Within DFT (r2SCAN), LaTiTeO6 in P312 is found to have a Ti quadrupolar coupling constant CQ (absolute value) of 5.95 MHz, a highest Ti NQR frequency of 1.28 MHz, an electric field gradient Vzz at Te of 1.17 ×10²¹ V/m², a ηQ(Te) of 0.00, an electric field gradient Vzz at O of 8.24 ×10²¹ V/m² and a ηQ(O) of 0.25.
C5H5NOS in Pna2_1 was studied in r²SCAN+rVV10, where its N quadrupolar coupling constant CQ (absolute value) equals 4.11 MHz, its highest N NQR frequency equals 3.19 MHz, its electric field gradient Vzz at S equals 14.7 ×10²¹ V/m², its ηQ(S) equals 0.38, its S quadrupolar coupling constant CQ (absolute value) equals 24.6 MHz and its highest S NQR frequency equals 12.6 MHz.
Within DFT (r2SCAN), Sr2Rh3CuSb4 in P-4m2 is found to have a Cu quadrupolar coupling constant CQ (absolute value) of 2.00 MHz and a highest Cu NQR frequency of 1.00 MHz.
Ba2MgZrS5 in Cmc21 was studied in r²SCAN+rVV10, where its Zr quadrupolar coupling constant CQ (absolute value) equals 34.7 MHz and its highest Zr NQR frequency equals 9.88 MHz.